Calculated properties

Ge₃Si₄Sn (P3m1), Pb_Sn defect, 1 in every 4 substituted by GFN1-xTB (tight binding) → average DOS within approximately ±0.4 eV of the Fermi level 0.166 states/eV per atom
Ga2AlAs3 (Pm) by DFT (PBEsol) → directional harmonic mean hole mass ⟨1/m_h*⟩⁻¹ 0.121 m₀